Relaxed structures from a DFT study of Hf at the coincidence interface of Ru(0001) with β-Si3N4(0001)

They can include metastable forms and reference structures, such as a clean host or a free molecule. Learned potentials proposed many of the starting structures, and made any amorphous part.

A slab (N96Ru150Si72), relaxed in r2SCAN with the first 67 atoms held:
318
Lattice="13.5215 0 0 -6.7608 11.71 0 0 0 35.77" pbc="T T F"
N 11.282 1.07 15.294
N 2.063 1.39 15.295
N 6.953 1.432 15.294
N 4.525 4.998 15.295
N 0.169 5.326 15.295
N 8.827 5.316 15.28
N -2.257 8.893 15.28
N 2.044 9.211 15.294
N 6.948 9.215 15.28
Si 5.221 1.648 15.429
Si -1.186 2.462 15.429
Si 9.543 3.704 15.356
Si -1.563 5.524 15.421
Si 5.563 6.399 15.421
Si 2.723 7.604 15.429
Si 5.194 9.401 15.356
Si -1.219 10.318 15.356
Si -4.003 11.5 15.421
N 4.496 0.027 15.486
N -2.228 3.9 15.486
N 4.488 7.787 15.486
N 9.013 0.001 16.692
Si 10.805 0.17 16.692
Si 7.971 1.469 16.692
N 8.974 2.833 16.679
N 2.252 3.904 16.69
Si 8.375 6.158 16.708
N -4.508 7.808 16.66
Si -2.761 8.08 16.708
Si 7.904 9.185 16.708
Si 1.502 10.075 16.692
N -0.181 10.261 16.679
N 4.724 10.329 16.679
Si 1.597 2.174 16.758
N -0.166 2.264 16.848
N 4.882 2.631 16.848
Si 4.079 4.202 16.758
Si 1.082 5.337 16.758
N 2.041 6.818 16.848
N -2.109 6.414 16.856
N 6.606 6.427 16.856
N -4.501 10.583 16.856
Ru -3.128 5.488 18.645
Ru 6.313 7.772 18.645
Ru -3.189 10.163 18.645
Ru 2.24 0.791 18.666
Ru -0.457 0.888 18.69
Ru 6.22 3.066 18.69
Ru 9.002 3.11 18.708
Ru 4.955 5.45 18.666
Ru 7.588 5.405 18.734
Ru -0.438 5.472 18.666
Ru -1.716 7.775 18.734
Ru 0.995 7.76 18.69
Ru -0.434 10.147 18.708
Ru -5.877 10.243 18.734
Ru 4.95 10.166 18.708
Ru 4.944 0.763 18.763
Ru 3.578 3.05 18.85
Ru -1.814 3.144 18.763
Ru 0.849 3.183 18.85
Ru 2.329 5.48 18.85
Ru -4.508 7.808 18.815
Ru 3.627 7.806 18.763
Ru 7.614 0.785 18.866
Ru 10.392 0.82 18.866
Ru 2.272 10.108 18.866
N 4.403 7.716 6.44
N -5.56 10.077 6.448
N -2.248 3.907 6.5
N -2.416 11.583 6.495
Si 4.212 9.54 6.589
N 11.205 1.117 6.72
N 6.824 1.328 6.749
N 4.443 4.963 6.734
N 0.212 5.304 6.715
N 8.808 5.327 6.677
N -2.151 8.725 6.671
N 1.902 1.23 6.778
N 2.384 9.202 6.821
Si -4.406 11.349 6.838
Si 12.103 2.424 6.949
Si 9.569 3.938 6.918
Si -1.375 5.349 6.948
Si 5.29 6.313 6.932
Si -1.516 10.183 6.9
Si 5.219 1.286 6.966
Si 2.775 7.574 6.952
Si 7.905 1.426 8.024
Si 8.3 6.205 8.019
N -4.488 7.791 8.039
Si -2.723 7.957 8.033
Si -5.333 9.34 8.005
N 8.988 0.018 8.055
Si 10.743 0.25 8.079
Si 1.546 2.195 8.07
N 9.019 2.845 8.115
N 2.232 3.834 8.085
Si 3.978 4.036 8.064
Si 1.164 5.214 8.097
N 6.516 6.459 8.108
Si 1.548 10.131 8.101
N -0.22 10.253 8.096
N 4.63 10.288 8.102
N 4.643 2.393 8.171
N -0.242 2.523 8.185
N -2.072 6.3 8.176
N 2.183 6.691 8.227
N -4.225 10.596 8.412
N 7.021 9.302 9.445
N 8.717 5.328 9.546
N 4.481 7.801 9.498
Si 5.267 9.429 9.486
N 4.61 0.014 9.639
N 11.283 1.018 9.588
N 2.01 1.419 9.628
N 7.024 1.498 9.578
Si 5.276 1.635 9.631
Si -1.226 2.46 9.635
Si 9.459 3.726 9.589
N 11.235 3.887 9.566
N 4.528 4.895 9.568
N 0.212 5.315 9.611
Si -1.542 5.495 9.641
Si 5.528 6.355 9.588
Si 2.718 7.634 9.642
N -2.181 8.777 9.562
N 1.977 9.232 9.579
Si -1.185 10.235 9.596
Si -3.918 11.578 9.71
Si 7.984 9.268 10.935
Si 10.785 0.161 11.001
Si 7.987 1.427 11.004
Si 1.538 2.29 11.028
N 9.006 2.869 11.029
N 2.255 3.907 11.044
Si 4.012 4.086 11.014
Si 1.206 5.318 11.028
Si 8.287 6.209 10.976
N 6.52 6.381 11.023
N -4.512 7.82 10.974
Si -2.752 7.99 10.989
Si 1.539 10.096 11.022
N -0.21 10.254 11.038
N 4.761 10.259 10.971
N 2.263 11.702 11.022
N -0.229 2.469 11.063
N 4.752 2.485 11.063
N -2.041 6.363 11.061
N 2.235 6.769 11.063
N -4.487 10.685 11.105
N 8.763 5.333 12.428
N -2.235 8.834 12.44
N 6.991 9.259 12.403
Si 5.232 9.417 12.427
N 4.506 0.005 12.531
N 11.297 1.016 12.45
N 2.014 1.429 12.482
N 6.99 1.447 12.452
Si 5.228 1.618 12.503
Si -1.214 2.469 12.504
Si 9.508 3.725 12.46
N 11.267 3.901 12.51
N 4.524 4.941 12.46
N 0.218 5.356 12.474
Si -1.542 5.515 12.504
Si 5.546 6.38 12.482
Si 2.751 7.617 12.506
N 4.506 7.803 12.485
N 2.02 9.224 12.461
Si -1.217 10.283 12.465
Si -4.014 11.528 12.53
N 9.017 0 13.926
Si 10.783 0.171 13.877
Si 7.979 1.437 13.879
Si 1.536 2.294 13.9
N 4.741 2.489 13.949
N 9.017 2.872 13.895
N 2.254 3.909 13.938
Si 4.014 4.095 13.891
Si 1.211 5.334 13.897
Si 8.294 6.197 13.863
N -2.036 6.38 13.948
N 6.536 6.379 13.937
N 9.011 7.808 13.891
Si -2.756 7.994 13.866
Si 7.969 9.235 13.851
Si 1.528 10.095 13.882
N -0.23 10.279 13.899
N 4.74 10.264 13.88
N -0.22 2.466 13.952
N 2.243 6.765 13.95
N -4.518 10.663 13.963
Ru 0.914 1.538 20.807
Ru 3.59 1.502 20.829
Ru 6.285 1.566 20.815
Ru 11.734 1.576 20.816
Ru -0.495 3.942 20.829
Ru 4.968 3.925 20.807
Ru 7.649 3.887 20.796
Ru 10.339 3.92 20.769
Ru 0.873 6.242 20.806
Ru 9.008 6.202 20.791
Ru 3.66 6.261 20.828
Ru -3.118 8.603 20.791
Ru -0.434 8.584 20.796
Ru 2.259 8.562 20.817
Ru 4.985 8.6 20.77
Ru 7.626 8.61 20.791
Ru -1.806 10.896 20.768
Ru 6.304 10.945 20.794
Ru 8.99 1.58 20.888
Ru 2.252 3.902 20.855
Ru -1.829 6.235 20.871
Ru 6.312 6.271 20.871
Ru -4.489 10.912 20.87
Ru 0.894 10.898 20.888
Ru 3.634 10.937 20.889
Ru 2.248 0.774 22.944
Ru 0.883 3.118 22.949
Ru 3.617 3.111 22.948
Ru -0.456 5.472 22.944
Ru 2.256 5.483 22.947
Ru 4.964 5.466 22.944
Ru 7.664 5.462 22.939
Ru 10.348 5.46 22.947
Ru -1.802 7.811 22.94
Ru 6.311 7.825 22.947
Ru -3.144 10.14 22.947
Ru 7.656 10.149 22.94
Ru 4.962 0.765 22.965
Ru 7.645 0.777 22.958
Ru 10.368 0.796 22.958
Ru 13.065 0.784 22.955
Ru 6.306 3.118 22.954
Ru 9.012 3.145 22.954
Ru 11.701 3.128 22.965
Ru 0.906 7.809 22.954
Ru 3.616 7.819 22.965
Ru 9.013 7.807 22.959
Ru -0.471 10.138 22.954
Ru 2.265 10.141 22.957
Ru 4.976 10.14 22.954
Ru 0.903 1.562 25.111
Ru 3.601 1.56 25.109
Ru 6.306 1.563 25.115
Ru 9.011 1.561 25.114
Ru 11.721 1.561 25.116
Ru -0.451 3.904 25.109
Ru 2.252 3.902 25.088
Ru 4.954 3.904 25.111
Ru 7.659 3.904 25.107
Ru 10.361 3.906 25.112
Ru -1.807 6.244 25.116
Ru 0.899 6.24 25.111
Ru 3.606 6.241 25.11
Ru 6.31 6.247 25.115
Ru 9.01 6.243 25.103
Ru -3.155 8.584 25.102
Ru -0.453 8.584 25.107
Ru 2.25 8.58 25.114
Ru 4.961 8.588 25.113
Ru 7.661 8.588 25.103
Ru -4.507 10.924 25.117
Ru -1.806 10.923 25.113
Ru 0.901 10.925 25.115
Ru 3.605 10.928 25.116
Ru 6.311 10.928 25.109
Ru -0.449 0.778 27.248
Ru 2.252 0.779 27.237
Ru 4.955 0.776 27.25
Ru 7.661 0.778 27.24
Ru 10.364 0.778 27.241
Ru 0.9 3.12 27.241
Ru 3.604 3.119 27.241
Ru 6.307 3.121 27.248
Ru 9.011 3.122 27.241
Ru -0.453 5.461 27.237
Ru 2.252 5.462 27.24
Ru 4.956 5.462 27.236
Ru 7.662 5.463 27.24
Ru 10.362 5.464 27.242
Ru -1.807 7.804 27.24
Ru 0.898 7.802 27.249
Ru 6.311 7.805 27.242
Ru -3.157 10.143 27.242
Ru -0.452 10.143 27.241
Ru 2.252 10.145 27.242
Ru 4.958 10.147 27.241
Ru 7.661 10.143 27.24
Ru 11.716 3.122 27.251
Ru 3.606 7.803 27.251
Ru 9.013 7.804 27.253
Ru 0.899 1.562 29.289
Ru 3.604 1.557 29.288
Ru 6.309 1.56 29.288
Ru 9.012 1.558 29.288
Ru 11.718 1.557 29.288
Ru -0.453 3.9 29.288
Ru 2.253 3.9 29.281
Ru 4.953 3.898 29.288
Ru 7.662 3.901 29.287
Ru 10.363 3.902 29.288
Ru -1.804 6.242 29.294
Ru 0.903 6.241 29.288
Ru 3.604 6.243 29.288
Ru 6.307 6.242 29.293
Ru 9.012 6.242 29.29
Ru -3.156 8.584 29.29
Ru -0.454 8.585 29.288
Ru 2.25 8.582 29.288
Ru 4.959 8.585 29.289
Ru 7.66 8.584 29.29
Ru -4.509 10.928 29.294
Ru -1.806 10.924 29.288
Ru 0.901 10.927 29.288
Ru 3.603 10.927 29.289
Ru 6.31 10.924 29.287
